We ran r2SCAN+rVV10 on tetragonal Hf$_2$As$_3$ (space group P4/nmm) and found that its shear modulus is 66 GPa and its Young's modulus E is 160 GPa.
We ran r2SCAN+U on triclinic WCuO$_4$ (space group P$\bar{1}$) and found that its shear modulus is 27 GPa and its Young's modulus E is 70 GPa.
In the lab, KMg3AlSi3O12H2 (phlogopite, C2/m) shows a shear modulus of 26.6 GPa (natural mineral, Slyudyanka) and a Young's modulus of 68 GPa (natural mineral, Aldan). When triclinic KMg$_3$AlSi$_3$O$_{12}$H$_2$ (space group P1) is calculated with r2SCAN, the shear modulus is 23 GPa and the Young's modulus E is 59 GPa.
We ran r2SCAN+rVV10 on tetragonal Mg$_5$Te$_4$S (space group I$\bar{4}$m2) and found that its shear modulus is 14 GPa and its Young's modulus E is 38 GPa.
When ZnIn2Ga2O7 (space group P63mc) is calculated with PBEsol, the shear modulus is 66 GPa and the Young's modulus E is 175 GPa.
We ran r2SCAN on Co5CdIn10 (space group Pm) and found that its shear modulus is 41 GPa and its Young's modulus E is 104 GPa.
When trigonal WSc$_2$C$_3$ (space group P3$_1$12) is calculated with r2SCAN, the shear modulus is 168 GPa and the Young's modulus E is 402 GPa.
We ran r2SCAN on ScZrZnGa3Al10 (space group P4mm) and found that its shear modulus is 57 GPa and its Young's modulus E is 143 GPa.
When monoclinic Ra$_3$TeO$_6$ (space group P2$_1$/c) is calculated with r2SCAN, the shear modulus is 30 GPa and the Young's modulus E is 81 GPa.
When rhombohedral CuGdO$_2$ (space group R$\bar{3}$m) is calculated with r2SCAN, the shear modulus is 33 GPa and the Young's modulus E is 90 GPa.
We ran r2SCAN+rVV10 on GaAlSi2As2 (space group P63mc) and found that its shear modulus is 51 GPa and its Young's modulus E is 127 GPa.
When hexagonal Tc$_3$N (space group P$\bar{6}$m2) is calculated with r2SCAN, the shear modulus is 192 GPa and the Young's modulus E is 488 GPa.
We ran r2SCAN+rVV10 on monoclinic Sn$_3$PbSe$_4$ (space group Pm) and found that its shear modulus is 19 GPa and its Young's modulus E is 47 GPa.
When rhombohedral CdAcPO (space group R$\bar{3}$m) is calculated with r2SCAN, the shear modulus is 38 GPa and the Young's modulus E is 99 GPa.
We ran r2SCAN+rVV10 on orthorhombic CdMg$_3$Po$_4$ (space group Pmn2$_1$) and found that its shear modulus is 10 GPa and its Young's modulus E is 28 GPa.
When Ge4Se3S (space group R3m) is calculated with r2SCAN+rVV10, the shear modulus is 22 GPa and the Young's modulus E is 54 GPa.